Simulation summary

monoclinic Ag2Au2GeO4Sn (C2), 1 + 1 superlattice by SevenNet-l3i5 (machine-learned potential) => V/N 16.6 Å³/atom
tetragonal CrGa4Ti4W (P4/m) by PBEsol+DMFT => largest screened d-shell local moment in the paramagnetic phase 3.511 μB, largest instantaneous d-electron local moment 3.760 μB
tetragonal Co2RhTi (P4/mmm) by MACE-MPA-0 (machine-learned potential) => E_form -0.37 eV per atom
FeCoC (P21212), 2 + 2 superlattice by DFT-r2SCAN => DOS near EF (about ±0.4 eV) 0.769 states/eV per atom, spin polarisation near the Fermi level -48.78 %, largest atomic spin magnetic moment 1.998 μB
Ti2CdAu (Pmm2), 3 + 3 superlattice by DFT-PBEsol => DOS near EF (about ±0.4 eV) 0.771 states/eV per atom
tetragonal Co4FePd3 (I4/mmm) by MACE-MPA-0 (machine-learned potential) => E_form 0.07 eV per atom
cubic AuGaHf (F-43m) by DFT-PBEsol => K0 138 GPa
B2 AlPd by DFT-PBEsol => E_form -0.90 eV per atom; vs expt.: AlPd (phase not stated): formation enthalpy -39 kcal/mol (298 K)